Simulation summary

[r²SCAN] GaNiIr2 in P4/mmm: bulk modulus B = 274 GPa